{"formula": "YSeF", "sg": "P-6m2", "case": "As substituting for Se, 25% As-doped", "xc": "DFT (r2SCAN)", "lattice constant a [Å]": 3.951, "lattice constant c [Å]": 4.087, "mean distance from the doped site to its 12 nearest neighbours [Å]": 3.069, "change in volume per atom [%]": 0.929}
{"formula": "RaSr₂S₃", "sg": "P-3m1", "case": "neutral antisite Sr on the Ra sublattice, 24-atom cell, chemical potentials of the pure elements", "xc": "r2SCAN+D3(BJ)", "formation energy [eV]": -0.33}
{"formula": "Cs₃Tl₂GaO₆", "sg": "C2/m", "xc": "DFT (r2SCAN)", "elastic Debye temperature [K]": 250.4}
{"formula": "ordered RuCoSi₀.₇₅Ge₀.₂₅", "sg": "Pm", "xc": "DFT-PBEsol", "net magnetic moment [μB/atom]": 0.03}
{"formula": "TiNbAl₄", "sg": "Pm", "xc": "MACE-MPA-0 (machine-learned potential)", "energy of mixing from TiAl2 and NbAl2 in the Cmmm structure [meV/atom]": -11.76}
{"formula": "MnVCrWO₈", "sg": "Cmm2", "xc": "DFT (r2SCAN)", "spin polarisation near the Fermi level [%]": 99.63, "largest spin moment on one atom [μB]": 3.921, "energy of mixing from MnCr2WO8 and MnV2WO8 in the Cmmm structure [meV/atom]": -15.46}
{"formula": "Sc2HfIr2", "sg": "P-3m1", "case": "neutral B interstitial, 45-atom cell, from the pure elements", "xc": "TPSS", "remark": "doubtful: it includes the strain energy of another functional's geometry", "formation energy [eV]": 0.88}
{"formula": "tetragonal SrMoO₄", "case": "Rh substituting for Mo, 25% Rh-doped", "xc": "RS-DDH", "computed widest gap near the Fermi level [eV]": 2.848, "computed gap between filled and empty levels [eV]": 2.848, "net spin moment of the cell [μB]": 1, "largest spin moment on one atom [μB]": 0.442}
{"formula": "WSSe", "sg": "Pnnm", "xc": "mTASK", "remark": "doubtful", "mean electron effective mass [m_e]": 0.47}
{"formula": "Ba₂Pt₄InSn(10-10) surface", "sg": "P-3m1", "case": "4.0 Å thick film", "xc": "HSE12", "density of states within about 0.2 eV of the Fermi level [states/eV per atom]": 0.439}
{"formula": "HgZn2O3", "sg": "Fdd2", "case": "(010) surface, 5.1 Å film", "xc": "BEEF-vdW", "remark": "doubtful: it includes the strain energy of another functional's geometry", "surface energy [J/m2]": 0.63}
{"formula": "IrRhCoAl₃", "sg": "P4mm", "case": "Pt substituting for Ir, site fraction 1/4", "xc": "DFT (r2SCAN)", "substitution energy [eV]": 0.20}
{"formula": "ordered GaSe₀.₅S₀.₅", "sg": "Pm", "xc": "HSE06+D3(BJ)", "computed band gap [eV]": 2.10}
{"formula": "SnO₂", "sg": "Pnma", "xc": "SCAN", "remark": "doubtful: it includes the strain energy of another functional's geometry", "formation energy [eV/atom]": -1.77, "experiment": "SnO2 (cassiterite, P42/mnm): formation enthalpy -581 kJ/mol (298 K)"}
{"formula": "CaRhAl5", "sg": "P4/mmm", "case": "La substituting for Ca, 1 in 4", "xc": "DFT (r2SCAN)", "remark": "doubtful", "substitution energy [eV]": -0.61}
{"formula": "Cu4Zn3Al2", "sg": "P-3m1", "xc": "DFT-PBEsol", "remark": "without LO-TO splitting", "highest zone-center phonon frequency [cm-1]": 291}